Simulation summary

formula & symmetry & method & result \\
\hline
scandium iron platinum carbide (Sc$_{2}$FePtC) & P4/mmm, No. 123 & r2SCAN & Sc 3d PDOS at E$_{F}$ (states/eV/Sc atom) 0.65; Fe 3d PDOS at E$_{F}$ (states/eV/Fe atom) 0.65; Pt 5d PDOS at E$_{F}$ (states/eV/Pt atom) 0.22; C 2p PDOS at E$_{F}$ (states/eV/C atom) 0.15 \\
NbS4I & C2/c & r²SCAN+rVV10 & Nb 4d PDOS at E$_{F}$ (states/eV/Nb atom) 0.22; S 3p PDOS at E$_{F}$ (states/eV/S atom) 0.030; I 5p PDOS at E$_{F}$ (states/eV/I atom) 0.076 \\
Ni3CrSe2S2 & Cmm2 & r2SCAN & Ni 3d PDOS at E$_{F}$ (states/eV/Ni atom) 1.04; Cr 3d PDOS at E$_{F}$ (states/eV/Cr atom) 0.77; Se 4p PDOS at E$_{F}$ (states/eV/Se atom) 0.43; S 3p PDOS at E$_{F}$ (states/eV/S atom) 0.34 \\
scandium nickel germanide (Sc$_{4}$Ni$_{7}$Ge$_{6}$) & Im-3m, No. 229 & r2SCAN & Sc 3d PDOS at E$_{F}$ (states/eV/Sc atom) 0.78; Ni 3d PDOS at E$_{F}$ (states/eV/Ni atom) 0.77; Ge 4s PDOS at E$_{F}$ (states/eV/Ge atom) 0.053; Ge 4p PDOS at E$_{F}$ (states/eV/Ge atom) 0.37 \\
strontium magnesium platinum germanide (SrMg$_{2}$Pt$_{4}$Ge$_{4}$) & I-42m, No. 121 & r2SCAN & Sr 4d PDOS at E$_{F}$ (states/eV/Sr atom) 0.33; Pt 5d PDOS at E$_{F}$ (states/eV/Pt atom) 0.21; Ge 4s PDOS at E$_{F}$ (states/eV/Ge atom) 0.050; Ge 4p PDOS at E$_{F}$ (states/eV/Ge atom) 0.44 \\
intermetallic Ni$_{2}$Zn & C2/m, No. 12 & r2SCAN & Ni 3d PDOS at E$_{F}$ (states/eV/Ni atom) 0.72; Zn 3d PDOS at E$_{F}$ (states/eV/Zn atom) 0.014 \\
intermetallic Sc$_{5}$MgIr$_{4}$ & P4/mmm, No. 123 & r2SCAN & Sc 3d PDOS at E$_{F}$ (states/eV/Sc atom) 0.29; Ir 5d PDOS at E$_{F}$ (states/eV/Ir atom) 0.35 \\
cesium lithium americium oxide (CsLiAm$_{2}$O$_{4}$) & Cmcm, No. 63 & r2SCAN & Am 6d PDOS at E$_{F}$ (states/eV/Am atom) 0.041; Am 5f PDOS at E$_{F}$ (states/eV/Am atom) 0.77; O 2p PDOS at E$_{F}$ (states/eV/O atom) 0.053 \\
ScNi2Ge & P63/mmc & r2SCAN & Sc 3d PDOS at E$_{F}$ (states/eV/Sc atom) 0.58; Ni 3d PDOS at E$_{F}$ (states/eV/Ni atom) 0.34; Ge 4s PDOS at E$_{F}$ (states/eV/Ge atom) 0.017; Ge 4p PDOS at E$_{F}$ (states/eV/Ge atom) 0.39 \\
barium indium germanide (Ba$_{3}$In$_{2}$Ge$_{3}$) & Cmcm, No. 63 & r2SCAN & Ba 5d PDOS at E$_{F}$ (states/eV/Ba atom) 0.21; In 5s PDOS at E$_{F}$ (states/eV/In atom) 0.016; In 5p PDOS at E$_{F}$ (states/eV/In atom) 0.072; Ge 4s PDOS at E$_{F}$ (states/eV/Ge atom) 0.011; Ge 4p PDOS at E$_{F}$ (states/eV/Ge atom) 0.15 \\
CaCrAs2 & R-3m & r2SCAN & Ca 3d PDOS at E$_{F}$ (states/eV/Ca atom) 0.16; Cr 3d PDOS at E$_{F}$ (states/eV/Cr atom) 0.40; As 4s PDOS at E$_{F}$ (states/eV/As atom) 0.006; As 4p PDOS at E$_{F}$ (states/eV/As atom) 0.47 \\
tantalum niobium silicide (Ta$_{5}$Nb$_{5}$Si$_{6}$) & Cm, No. 8 & r2SCAN & Ta 5d PDOS at E$_{F}$ (states/eV/Ta atom) 0.52; Nb 4d PDOS at E$_{F}$ (states/eV/Nb atom) 0.65; Si 3p PDOS at E$_{F}$ (states/eV/Si atom) 0.12 \\
intermetallic ZrCuAl$_{2}$ & P4/mmm, No. 123 & r2SCAN & Zr 4d PDOS at E$_{F}$ (states/eV/Zr atom) 0.81; Cu 3d PDOS at E$_{F}$ (states/eV/Cu atom) 0.13; Al 3p PDOS at E$_{F}$ (states/eV/Al atom) 0.18 \\
intermetallic Rh$_{5}$PdSn$_{3}$ & P6$_{3}$/mcm, No. 193 & r2SCAN & Rh 4d PDOS at E$_{F}$ (states/eV/Rh atom) 1.19; Pd 4d PDOS at E$_{F}$ (states/eV/Pd atom) 0.49; Sn 5s PDOS at E$_{F}$ (states/eV/Sn atom) 0.031; Sn 5p PDOS at E$_{F}$ (states/eV/Sn atom) 0.25 \\
intermetallic Sc$_{2}$RhAu & P4/mmm, No. 123 & r2SCAN & Sc 3d PDOS at E$_{F}$ (states/eV/Sc atom) 0.54; Rh 4d PDOS at E$_{F}$ (states/eV/Rh atom) 0.43; Au 5d PDOS at E$_{F}$ (states/eV/Au atom) 0.11 \\
RhGeTe$_{4}$ & C2/m, No. 12 & r²SCAN+rVV10 & Rh 4d PDOS at E$_{F}$ (states/eV/Rh atom) 0.27; Ge 4s PDOS at E$_{F}$ (states/eV/Ge atom) 0.041; Ge 4p PDOS at E$_{F}$ (states/eV/Ge atom) 0.11; Te 5s PDOS at E$_{F}$ (states/eV/Te atom) 0.015; Te 5p PDOS at E$_{F}$ (states/eV/Te atom) 0.52 \\